Calculated properties

* Cu3Au4 [I4/mmm, #139]: DFT (r2SCAN) softest optical mode frequency at q = 0 (negative if unstable) 45.39 cm-1
* AlPtCoTi [I-4m2, #119]: hybrid DFT (HSE06) softest optical mode frequency at q = 0 (negative if unstable) 134.6 cm-1
* Zn3STe2 [P3m1, #156]: PET-OMAD-S (machine-learned potential) softest optical mode frequency at q = 0 (negative if unstable) 27.60 cm-1
* Ag15P4S16Cl3 [I-43d, #220], biaxially strained by +1.5% in the (110) plane: DFT (PBEsol) softest optical mode frequency at q = 0 (negative if unstable) 19.41 cm-1
* Cd3Zn3S2Te4 [P3m1]: PET-OMat-S (machine-learned potential) softest optical mode frequency at q = 0 (negative if unstable) 22.33 cm-1
* Ga2NiFe4 [R-3m, #166]: PET-OMat-S (machine-learned potential) softest optical mode frequency at q = 0 (negative if unstable) 127.9 cm-1
* ZnFeV4 [P4/mmm, #123]: DFT (PBEsol) softest optical mode frequency at q = 0 (negative if unstable) 111.4 cm-1
* USAs [P4/nmm]: DFT (r2SCAN) (remark: doubtful) softest optical mode frequency at q = 0 (negative if unstable) 57.93 cm-1
* Hg4S3Se [P3m1, #156]: SevenNet-l3i5 (machine-learned potential) softest optical mode frequency at q = 0 (negative if unstable) 19.93 cm-1
* Ni3ZnS4 [P-43m, #215]: DFT (PBEsol) softest optical mode frequency at q = 0 (negative if unstable) 104.5 cm-1
* Nb5Zr4 [P-3m1, #164]: DFT (PBEsol) softest optical mode frequency at q = 0 (negative if unstable) 55.94 cm-1
* Zr2VNiGe2 [P-4m2]: DFT (PBEsol) softest optical mode frequency at q = 0 (negative if unstable) 97.28 cm-1
* NaKRbP [P6_3mc, #186]: SOGGA softest optical mode frequency at q = 0 (negative if unstable) 53.61 cm-1
* Mo5Ti2 [C2/m, #12]: DFT (PBEsol) softest optical mode frequency at q = 0 (negative if unstable) 137.5 cm-1
* SnSc8Si3N2 [Amm2, #38]: PET-OMat-S (machine-learned potential) softest optical mode frequency at q = 0 (negative if unstable) 96.42 cm-1
* HfNAt [Pmmn]: rev-vdW-DF2 softest optical mode frequency at q = 0 (negative if unstable) 31.46 cm-1
* C10H4Br4N2 [Cc, #9]: HSE06+D3(BJ) (remark: doubtful: the cell isn't fully relaxed) softest optical mode frequency at q = 0 (negative if unstable) 29.61 cm-1
* LuNaTe2 [P6_3/mmc, #194]: BEEF-vdW softest optical mode frequency at q = 0 (negative if unstable) 29.10 cm-1
* Ta2NaLiO6 [Amm2, #38]: SevenNet-0 (machine-learned potential) softest optical mode frequency at q = 0 (negative if unstable) -179.3 cm-1
* Zr3SiN [Cmcm]: PET-OMat-S (machine-learned potential) softest optical mode frequency at q = 0 (negative if unstable) 116.8 cm-1
* Au2AlGaO4 [R-3m]: GAM softest optical mode frequency at q = 0 (negative if unstable) 40.31 cm-1, one-third of the trace of the high-frequency dielectric tensor 6.730, n∞ (orientational average) 2.594
* TaHfGe [I4/mmm, #139]: DFT (PBEsol) softest optical mode frequency at q = 0 (negative if unstable) 91.09 cm-1
* Hg2U [P6/mmm, #191]: MACE-MPA-0 (machine-learned potential) softest optical mode frequency at q = 0 (negative if unstable) 47.77 cm-1
* C4H4N8 [P21/c], at 2 GPa: rVV10 softest optical mode frequency at q = 0 (negative if unstable) 49.91 cm-1